Computed values

We ran PBEsol+SOC on Fe2Mn (P-3m1) and found that its magnetic moment is 1.60 μB per atom.
When TiMnAg6 (P4/mmm) (on the lattice of TiMnPd6) is calculated with BEEF-vdW, the magnetic moment is 0.78 μB per atom.
We ran vdW-DF2 on Co2PdFe9 (P4/mmm) and found that its magnetic moment is 2.14 μB per atom.
When MoRuCoAl (Pmmm) is calculated with PBEsol+SOC, the magnetic moment is 0.40 μB per atom.
When Pt6Mn5Fe (C2/m) is calculated with DFT (PBEsol) (remark: doubtful), the magnetic moment is 1.18 μB per atom.
We ran rVV10 on TiTa2VS8 (P2/m) (on the lattice of HfTa2VS8) and found that its magnetic moment is 0.15 μB per atom.
When Pu2O2S (P-3m1) (+2.4% uniaxial strain along [0001], other dimensions held) is calculated with WC, the magnetic moment is 2.00 μB per atom.
When Rb4TiVF10 (C2/m) is calculated with DFT (PBEsol), the magnetic moment is 0.19 μB per atom.
When AuMnO2 (R-3m) (on the lattice of AuCoO2) is calculated with r2SCAN meta-GGA, the magnetic moment is 1.00 μB per atom.
We ran rSCAN on TiAlO3 (R3m) and found that its magnetic moment is 0.20 μB per atom.
When BaMnSb2O8 (C2/m) (spins parallel) is calculated with GAM, the magnetic moment is 0.25 μB per atom.
We ran DFT-LDA on TiTaO4 (P2/c) and found that its magnetic moment is 0.14 μB per atom.
When A15 Fe is calculated with r2SCAN meta-GGA, the magnetic moment is 2.68 μB per atom. When Fe (Im-3m) is measured, the saturation moment per atom is 2.22 μB (from saturation magnetisation).
When VTe (Cmcm) (+2% biaxial strain in the (001) plane) is calculated with DFT-LDA, the magnetic moment is 0.00 μB per atom.
We ran BEEF-vdW on PtNi2 (P-3m1) (on the lattice of CoNi2) and found that its magnetic moment is 0.50 μB per atom.
When Ni7Co (R-3m) is calculated with r2SCAN meta-GGA, the magnetic moment is 0.80 μB per atom.
When paramontroseite VO2 (+1% uniaxial strain along [001]) is calculated with BEEF-vdW, the magnetic moment is 0.33 μB per atom.
When CrNi3Te4 (R3m) (spins 120° spiral) is calculated with r2SCAN meta-GGA, the magnetic moment is 0.00 μB per atom.
We ran r2SCAN meta-GGA on Cr2Co3Sn2 (R3m) (-1% biaxial strain in the (0001) plane) (remark: doubtful) and found that its magnetic moment is 0.77 μB per atom.
When CrCo3 (Pmmm) is calculated with PBEsol+SOC, the magnetic moment is 0.45 μB per atom.
We ran HSE06 hybrid DFT on V4CdO10 (Amm2) (+1.5% uniaxial strain along [001], other dimensions held) and found that its magnetic moment is 0.13 μB per atom.
When Mn2NiGe (P4/mmm) is calculated with PBEsol+SOC, the magnetic moment is 1.17 μB per atom.
When gupeiite (Fe3Si) is calculated with WC, the magnetic moment is 1.10 μB per atom. In experiments on it, the saturation moment per atom is 1.21 μB (D0_3 (AlFe3 type), 6.5 K).
We ran DFT-LDA on Rh3Co (Pm-3m) and found that its magnetic moment is 0.00 μB per atom.